Simulation summary

Task: estimate the LDA result for 4H-silicon carbide (+1.5% biaxial strain parallel to (0001)).
Answer: hole mass (harmonic mean over directions) 0.513 m_e
Experiment gives unstrained SiC (4H, P63mc) a hole mass of 1 m_e (density-of-states).

Task: estimate the RPBE result for antiperovskite PdFe3N.
Answer: density of states within about 0.2 eV of the Fermi level 0.807 states/eV per atom, spin polarisation near the Fermi level -77.13 %, shear modulus (Hill average) 90.69 GPa, Young's modulus (Hill average) 234.9 GPa, elastic constant C11 308.2 GPa and elastic constant C12 132.4 GPa

Task: estimate the LDA+U result for 2H-AgCoO2 (P63/mmc).
Answer: theoretical smallest direct gap 1.965 eV

Q: What does PBEsol give for ordered Ge0.5Si0.5O2 (P-6m2, No. 187)?
A: The energy of formation is -2.11 eV/atom.

Q: What does LDA give for Mn3Ni2AgP3 (Amm2) (+1.6% biaxial strain in the (001) plane, other dimensions held)?
A: The net moment is 0.73 μB/atom.

Q: What does mBJ give for NiSi3P4 (I-42m, No. 121)?
A: The theoretical band gap is 0.68 eV.

Q: What does PET-OMat-S (machine-learned potential) give for SnS2 (Pa-3)?
A: The bulk modulus is 71 GPa.
Measurements on SnS2 (P-3m1) find a bulk modulus of 27.9 GPa.

Q: What does rev-vdW-DF2 give for ZrTi2Si2Ge (Cmmm) (remark: doubtful: it includes the strain energy of another functional's geometry)?
A: The energy of formation is -0.52 eV/atom.